Calculated properties

## amorphous In-Ga-O with In:Ga = 3:1, nearest metal to an H on metal at interstitial H (charge -1)
r2SCAN meta-GGA results
remark: such values missed their lab check; a learned potential made the glass; some sites include a lasting rearrangement of the glass; most sites probably have a lower form
size of the quadrupole coupling C_Q of ⁷¹Ga (mean over 8 sites where that is Ga): 19.9 MHz
size of the quadrupole coupling C_Q of ⁷¹Ga (lowest of 8 sites where that is Ga): 10.5 MHz
size of the quadrupole coupling C_Q of ⁷¹Ga (highest of 8 sites where that is Ga): 29.9 MHz
scatter (1σ) of the size of the quadrupole coupling C_Q of ⁷¹Ga (over 8 sites where that is Ga): 6.4 MHz
size of the quadrupole coupling C_Q of ⁷¹Ga (mean over the 4 sites where it's bonded to 3 O and 1 H): 22.8 MHz
size of the quadrupole coupling C_Q of ⁷¹Ga (mean over the 4 sites where it's bonded to 4 O and 1 H): 17.0 MHz